| Formula | Space group | Case | Method | Remark | Result |
|---|---|---|---|---|---|
| neutral He atom interacting with a neutral Be atom in vacuum | - | lowest unrestricted SCF solution located | scalar-relativistic r2SCAN | - | N↑ − N↓ at 2 Å separation 0.00; N↑ − N↓ at 2.2 Å separation 0.00; N↑ − N↓ at 2.4 Å separation 0.00; N↑ − N↓ at 2.6 Å separation 0.00; N↑ − N↓ at 2.8 Å separation 0.00; N↑ − N↓ at 3 Å separation 0.00 |
| clean Si(001)-2×1, with its top layer of Ge | - | reaction Ga (second layer) + Ge (top layer) → Ga (top layer) + Ge (second layer) (direct exchange between the top two layers; the two bonded atoms swap places directly, with no adatom or vacancy to help), 2.36 nm² cell | rev-vdW-DF2//r2SCAN+rVV10 | not checked against measurements | reaction energy -0.62 eV; best-site reaction energy to the product, among the sites sampled -0.43 eV |
| neutral O atom interacting with a neutral Pd atom in vacuum | - | lowest-energy state found, with respect to the isolated atoms | scalar-relativistic ωB97M-V | not checked against measurements | interatomic potential energy U(r) at r = 0.2 Å 6997.8 eV; interatomic potential energy U(r) at r = 0.25 Å 4350.4 eV; interatomic potential energy U(r) at r = 0.3 Å 2833.5 eV; interatomic potential energy U(r) at r = 0.35 Å 1932.8 eV; interatomic potential energy U(r) at r = 0.4 Å 1374.1 eV; interatomic potential energy U(r) at r = 0.45 Å 1005.5 eV |
| InGaZnO$_{4}$ in the R3m structure with 11.1% Al occupancy of the Zn positions (dopant density 1.4×10²¹ cm⁻³) | - | Ga and Zn ordered into separate layers, periodic impurities in the neutral charge state, lattice vectors from r2SCAN before doping, SOC off | LAK on r2SCAN geometries | the same calculation in HSE06 missed its lab check | calculated change in E$_{g}$ with doping (host-like valence edge to host-like conduction edge) 0.109 eV |
| aqueous cleavage of the Si-O bond of Si(OH)3-OC2H5 (a cluster model of deposited SiO2) by HF2⁻ | - | 3 additional explicit water molecules, 1 M etchant, associative mechanism | ωB97M-V/SMD//B3LYP-D4 | this method missed its lab check | electronic energy of the entrance-channel complex relative to the separated-reactant asymptote -60.3 kJ/mol; TS1 electronic energy relative to infinitely separated reactants (Si-F bond forming, H transferring) -25.9 kJ/mol; relative electronic energy of the first intermediate (adduct, separated reactants = 0) -44.3 kJ/mol; second-step (2 H transfers) transition-state electronic energy relative to the reactants at infinite separation -33.3 kJ/mol; E$_{elec}$ rel. to isolated reactants (2nd intermediate, adduct) -55.3 kJ/mol; E$_{elec}$(TS3, Si–O cleavage) − ΣE_elec(isolated reactants) -47.5 kJ/mol |
| amorphous SiO2 with 4.1 OH per nm² | - | tricarbonyl(trimethylenemethane)ruthenium adsorbed on a full inhibitor layer of trimethoxy(propyl)silane (bound by Si(nPr)(OMe)3 + H* → SiC5H13O2* + CH4O; 2.8 per nm²), less one molecule per cell,, 1.45 nm² cell | rev-vdW-DF2//r2SCAN+rVV10 | not checked against measurements; one patch of a glass that a learned potential made; the slab has a lower form | E$_{ads}$ of the molecule (negative = bound) -0.77 eV |
| the gas-phase dissociative electron attachment e⁻ + FeI(CO)2 → Fe(CO)2 + I⁻ | - | - | ωB97M-V//ωB97X-D3(BJ) | not checked against measurements | reaction threshold energy from thermochemistry at 0 K 0.11 eV |
| A-lanthanum oxide | - | missing O atom, O site, CN = 4 (La), d$_{avg}$ = 2.39 Å, M = 1 μB (q = -1), 2 μB (q = -2), metastable at q = -1 | HISS | one charge is never the lowest (negative U); the spin is unsure; the host also self-traps holes; such values missed their lab check | luminescence band width at 0 K for capture of a hole by the defect with charge -2 0.39 eV |
| Si(100)-(2×1), with one H on each dimer atom | - | methoxo(methyl)bis(methylcyclopentadienyl)hafnium adsorbed, 1.18 nm² cell | transition-state theory on HSE06-D3(BJ)//r2SCAN+rVV10 | not checked against measurements | log10 of the molecular desorption rate constant in s⁻¹ at 150 °C 9.8; log10 of the molecular desorption rate constant in s⁻¹ at 250 °C 11.5; log10 of the molecular desorption rate constant in s⁻¹ at 350 °C 12.7 |
| amorphous In-Ga oxide (In:Ga = 1:5) | - | O atom (bonded to 4 Ga; 2.81 Å from the defect) at interstitial H (charge -1; as a hydroxyl; nearest metals Ga at 2.4 Å, Ga at 2.4 Å, In at 2.5 Å, In at 2.6 Å and Ga at 3.0 Å) | LAK on r2SCAN geometries | such values missed their lab check; a learned potential made the glass; metals trap two of the electrons, and in HSE06 such forms are almost never as stable as charge +1 | nuclear quadrupole coupling constant C_Q of ¹⁷O -3.09 MHz |
| HfO$_{2}$ in the tetragonal P42/nmc structure with Sc replacing 6.25% of the cations, charge-balanced by vacancies on 1.56% of the O sites | - | Hf$_{30}$Sc$_{2}$O$_{63}$ SQS supercell, one configuration, matched to the polar phase's (001) plane at -2% biaxial strain, own lowest-energy orientation | DFT-r2SCAN | not checked against measurements | pseudocubic short-axis length 4.929 angstrom; intermediate edge length of the pseudocubic cell 5.099 angstrom; max(a$_{pc}$, b$_{pc}$, c$_{pc}$) 5.135 angstrom |
| dissociation of adsorbed OH into adsorbed H and O on Al-terminated θ-CuAl$_{2}$(001) | - | - | rev-vdW-DF2 | this method missed its lab check | E$_{a}$ from the adsorbed reactant 0.73 eV |
| OH-terminated amorphous HfO$_{2}$ (6.7 OH nm⁻²) | - | reaction [C2H3O2]* + HfCp(NMe2)3 → NMe2* + [C2H3O2]Hf(C5H5)(NMe2)2* (HfCp(NMe2)3 = (cyclopentadienyl)tris(dimethylamido)hafnium) at a full inhibitor layer of acetic acid (bound by AcOH + OH* → C2H3O2* + H2O; 6.7 per nm²), less one molecule per cell,, cell footprint 1.19 nm², gas pressure set to 10 Pa | transition-state theory on HSE06-D3(BJ)//r2SCAN+rVV10 | not checked against measurements; one patch of a glass that a learned potential made; with estimated vibrations | decadic logarithm of the rate coefficient in s⁻¹ for reaction out of the adsorbed state at 250 °C -17.4 |
| gas-phase reaction LaCp2(SiH3) → LaCp2 + SiH3 | - | - | a collision-limit estimate on CCSD(T)//PBE0-D3(BJ) | not checked against measurements; a large T1 diagnostic | log10(k∞,max/s⁻¹) at 200 °C -11.8; log10(k∞,max/s⁻¹) at 300 °C -6.8; log10(k∞,max/s⁻¹) at 400 °C -3.2 |
| ZrSi2 | Cmcm | - | PBEsol + Boltzmann transport | the same calculation in r2SCAN missed its lab check | phonon-limited electrical resistivity along a at 673 K 34.7 μΩ cm; b-axis phonon-limited resistivity at 673 K 81.8 μΩ cm; ρ$_{ph}$ along the c axis at 673 K 29.4 μΩ cm; orientationally averaged phonon-limited resistivity at 673 K 40.0 μΩ cm |
| bare Mo(110) | - | Cl atom (in Cl2Mo; bonded to Mo, and to Mo of the surface) of the adsorbed product of the step MoCl3* → MoCl2* + Cl* (earlier: MoCl5 dissociates at its bond to Cl, then the fragment gives Cl to the face), coverage 0.89 per nm² | r2SCAN on r2SCAN+rVV10 geometries | the product may have lower forms | atoms-in-molecules (AIM) charge on Cl in the ground state -0.63 e; Bader atomic charge q(Cl) in the core-hole final state, hole charge counted -0.07 e; adsorbate's uptake of Bader electrons in response to core ionisation (overstates the charge transfer) 0.70 |
| gaseous Ge(OMe)2 | - | name: dimethoxogermanium | ωB97X-D3(BJ) | - | E$_{ZPE}$ 2.289 eV |
| wurtzite aluminum nitride | P6$_{3}$mc | C-on-N substitution, charge 0, spin 1/2, about Cs symmetry, nucleus: Al with 4 N at 1.89 to 1.91 Å, 2.98 Å from the atom with the most spin | PBEsol on HSE06 geometries | - | ²⁷Al C$_{Q}$ 2.76 MHz; Voronoi atomic spin population ρ 0.001 electrons |
| β-Ga$_{2}$O$_{3}$ (space group C2/m) doped with 9.5×10²⁰ cm⁻³ Mo substituting for 2.5% of the Ga | - | charge-neutral periodic doping, site bonded to 6 oxygen atoms, cell fixed to the undoped r2SCAN lattice, no spin-orbit interaction | TASK on r2SCAN geometries | not checked against measurements | electron–dopant coupling strength (RMS matrix element × cell volume, Δk = 0.67 Å⁻¹, 1.19 eV from the CB edge) 35 eV Å³ |
| IrSn$_{2}$ | Fm-3m | r2SCAN-optimized geometry | LAK + Boltzmann transport with a constant mean free path | not checked against measurements | three-axis-averaged transverse orbital Δρ/ρ(0) at Bℓ = 100 T nm (ℓ the mean free path) 1.1 %; three-axis-averaged transverse orbital Δρ/ρ(0) at Bℓ = 1000 T nm (ℓ the mean free path) 20 %; longitudinal orbital magnetoresistance Δρ/ρ at Bℓ = 100 T nm, averaged over three axes 0.72 %; longitudinal orbital magnetoresistance Δρ/ρ at Bℓ = 1000 T nm, averaged over three axes 14 % |
| gaseous GeH3(vinyl) | - | name: vinylgermane | binary-encounter-Bethe (BEB) theory on Hartree-Fock orbitals with an ωB97M-V threshold | not checked against measurements | total electron impact ionisation cross-section at 100 eV 8.77 Å²; total electron impact ionisation cross-section at 200 eV 6.69 Å²; total electron impact ionisation cross-section at 500 eV 3.80 Å²; total electron impact ionisation cross-section at 1000 eV 2.27 Å² |
| amorphous In-Ga-Zn oxide (In:Ga:Zn = 5:1:3) | - | O atom (bonded to 2 In and 2 Zn; 3.43 Å from the defect) at interstitial H (charge -1; as a hydroxyl; nearest metals Zn at 2.7 Å, In at 2.8 Å, In at 2.8 Å, In at 2.8 Å and Zn at 2.9 Å) | DFT-r2SCAN | such values missed their lab check; a learned potential made the glass; it may ionize in a larger cell; metals trap two of the electrons, and in HSE06 such forms are almost never as stable as charge +1; includes a lasting rearrangement of the glass; the sign means little, as η is near 1 | nuclear quadrupole coupling constant C_Q of ¹⁷O -2.04 MHz; asymmetry parameter of the nuclear quadrupole interaction 0.96 |
| reactant complex of the gas-phase reaction HfCp2Cl2 + SiH3NHSiH3 → Hf(N(SiH3)2)CpCl2 + CpH | - | singlet; second reactant: a molecular model of an imide bridge; surface modeled: silicon nitride | ωB97M-V//ωB97X-D3(BJ) | not checked against measurements | ΔH(298 K) relative to separated reactants -30.2 kJ/mol |
| 3C-silicon carbide | - | interstitial N atom, 3C polytype, charge +2, spin 1/2, about C2v symmetry, nucleus: C with 4 Si at 1.83 to 1.90 Å, 2.72 Å from the atom with the most spin, mean of 4 alike | PBEsol on HSE06 geometries | - | isotropic ¹³C hyperfine coupling constant 7.53 MHz; anisotropic ¹³C HFC A$_{aniso}$ (A∥ = A$_{iso}$ + 2A_aniso) 2.12 MHz; Voronoi atomic spin population ρ 0.018 electrons |
| gas-phase reaction Zn(CH$_{3}$)$_{2}$ + HCOOH → Zn(HCOO)(CH$_{3}$) + CH$_{4}$ | - | - | ωB97M-V//ωB97X-D3(BJ) | - | ΔH$_{rxn}$ at 298 K -121.3 kJ/mol; Gibbs free energy change for the reaction at 100 °C and 1 bar -112.9 kJ/mol; Gibbs free energy change for the reaction at 200 °C and 1 bar -110.3 kJ/mol; Gibbs free energy change for the reaction at 300 °C and 1 bar -107.5 kJ/mol; Gibbs free energy change for the reaction at 400 °C and 1 bar -104.6 kJ/mol |
| hydroxyl-covered (0001) face of alpha-Al$_{2}$O$_{3}$ with 15.3 bridged OH groups/nm² | - | band of the O-H stretch of OH bonded to two Al (the higher in wavenumber of 2 such; 3 modes per cell) at the reacting site before the step O-H* + SiMe3Cl → O-SiMe3* + HCl, lateral cell size 1.4 nm² | rev-vdW-DF2 | such values missed their lab check in r2SCAN+rVV10 | intensity-weighted centroid of the harmonic frequencies 3732 cm^-1 |
| gas-phase ion-pair formation e⁻ + RhMe(CO)4 → Rh(CO)4⁺ + CH3⁻ + e⁻ | - | - | r2SCAN-D4//ωB97X-D3(BJ) | not checked against measurements | reaction threshold energy from thermochemistry at 0 K 8.94 eV |
| neutral Sb atom interacting with a neutral La atom in vacuum | - | lowest unrestricted SCF solution located | scalar-relativistic LDA | unlike r2SCAN's | N↑ − N↓ at 0.8 Å separation 2 |
| gas-phase DEA pathway of Mn(OH)$_{2}$ with Mn(OH)⁻ as the ionic fragment and OH as the neutral fragment | - | - | PBE0-D3(BJ)//ωB97X-D3(BJ) | not checked against measurements | reaction threshold energy from thermochemistry at 0 K 3.42 eV |
| transition state of the gas-phase protolysis Ru(C2H5)Cp(CO)2 + N2H4 → Ru(NH2NH)Cp(CO)2 + C2H6 | - | on the S = 0 spin surface | ωB97X-D3(BJ) | - | imaginary frequency magnitude 1472 cm^-1; Ru–H bond length (additional bond between the reactants) 1.94 angstrom; Ru–H Mayer BO (additional inter-reactant bond) 0.14; Hirshfeld partial charge summed over the first reactant's atoms -0.17 e |
| zircon-type ZrSiO$_{4}$ | - | missing Zr atom, charge +1, spin 1/2, about C1 symmetry, nucleus: O with 1 Si at 1.60 Å and 2 Zr at 2.15 to 2.30 Å, 2.76 Å from the atom with the most spin | DFT-HSE06 | the state is in doubt | isotropic ¹⁷O HFCC -1.23 MHz; anisotropic ¹⁷O hyperfine coupling constant b (A∥ = a + 2b) -4.29 MHz; ¹⁷O C$_{Q}$ -2.80 MHz; nuclear quadrupole coupling asymmetry η 0.84; Voronoi atomic spin population ρ 0.022 electrons; p contribution to the site's PAW-sphere spin magnetisation 0.020 electrons |
| the aqueous reaction HF + Si(OH)3(NHSi(OH)3) → Si(OH)3(NH2) + SiF(OH)3 | - | undissociated molecules at 1 mol/L in pure water, no explicit solvent | ωB97M-V/C-PCM//B3LYP-D4 | checked against only a few measurements | ΔG of reaction (25 °C) -75.8 kJ/mol |